Simulation summary

We ran rev-vdW-DF2 on the reaction Ru(chd)(CO)* → Ru(CO)* + chd* on Ru(10-11) (chd: 1,3-cyclohexadiene) (remark: close to its periodic image, so may depend on the cell's size; the barrier may be too low, as DFT didn't follow the whole path; DFT didn't follow the whole path) and found that its length of the breaking Ru-C bond in the transition state is 3.44 Å, its abs(ν_imag) at the TS, rigid slab is 45 cm^-1, its net adsorbate charge at the transition state from Bader analysis is -0.75 e and its ΔZPE‡ (forward) is -0.04 eV.